Formula; Symmetry; Case; Method; Remark; Result
PbHg2MgTe4; I-4; -; PET-MAD-S 1.6 (machine-learned potential); -; formation energy from the elements -0.42 eV/atom
rhombohedral ordered MgSe0.5Te0.5; R-3m; -; MACE-MPA-0+D3(BJ) (machine-learned potential); without LO-TO splitting; maximum zone-center phonon frequency (no LO-TO splitting) 295 cm-1
trigonal Mg2ZnS3; P-3m1; -; HSE06; -; calculated smallest valence-to-conduction band gap at the same k-point 3.301 eV
orthorhombic BeSiN2; Pna21; (001) biaxial strain, ε = +1.6%; r²SCAN; -; "energy difference ΔE with respect to the unstrained lattice 7.796 meV atom⁻¹; average of the two in-plane principal stresses (tension taken as positive) 9.067 GPa"
trigonal NbReS3Se; P3m1; -; r2SCAN+D3(BJ); -; atomic volume 19.0 Å³ per atom
SrScAgS3; Cmcm; -; MACE-MPA-0+D3(BJ) (machine-learned potential); -; "shear modulus (VRH average) 32.54 GPa; Hill Young's modulus EH 83.46 GPa; VRH Poisson's ratio 0.282; aggregate compressional wave velocity VP 4.866 km s⁻¹; speed of sound (shear waves, polycrystal) 2.679 km s⁻¹; Debye temperature ΘD from the average sound velocity 324.6 K"
Li2Ga2SeS3; C2; -; SevenNet-l3i5+D3(BJ) (machine-learned potential); -; formation energy from the elements -1.08 eV/atom
trigonal TaCrC; P3m1; -; PBEsol; -; Debye temperature ΘD from the average sound velocity 516.0 K
RuGe; P6/mmm; -; r²SCAN; -; atomic volume 16.6 Å³ per atom
orthorhombic Ti4Bi2Sb5As; Amm2; (010) biaxial strain, ε = +2.4%; PET-OMat-S (machine-learned potential); -; "energy difference ΔE with respect to the unstrained lattice 14.13 meV atom⁻¹; average of the two in-plane principal stresses (tension taken as positive) 3.921 GPa"
tetragonal PtAu2Zn; P4mm; -; r²SCAN; -; room-temperature resistivity 5.2 μΩ-cm
Sb2SiO5; Cmc21; -; HLE17; -; me* 0.48 m_e
tetragonal ScAl2N3; I-4m2; under uniaxial strain of +2% in the [001] direction; HSE06; -; calculated smallest valence-to-conduction band gap at the same k-point 3.584 eV
monoclinic KNa3H2O2Cl2; Pm; -; r2SCAN+D3(BJ); -; "orientationally averaged electronic relative permittivity εr,∞ 2.351; n_avg (long-wavelength limit, mean over directions) 1.533"
monoclinic Ca4SeSF4; C2/m; -; SCAN+rVV10; -; formation energy from the elements -3.49 eV/atom
tetragonal ordered In0.6Al0.4P; I-4m2; (001) biaxial strain, ε = -1%; PBEsol; doubtful; static dielectric constant 12.3